[transition-state theory with Eckart tunneling on PBE0-D3(BJ)//ωB97X-D3(BJ)] gas-phase reaction of HfI4 with CH3C(O)OH to form Hf(CH3C(O)O)I3 by proton transfer and HI elimination (remark: the same calculation in ωB97M-V missed its lab check on rates): log10 of the rate constant in cm³ molecule⁻¹ s⁻¹ (100 °C, high-pressure limit) = -14.9, log10 of the rate constant in cm³ molecule⁻¹ s⁻¹ (200 °C, high-pressure limit) = -14.8, log10 of the rate constant in cm³ molecule⁻¹ s⁻¹ (300 °C, high-pressure limit) = -14.7, log10 of the rate constant in cm³ molecule⁻¹ s⁻¹ (400 °C, high-pressure limit) = -14.6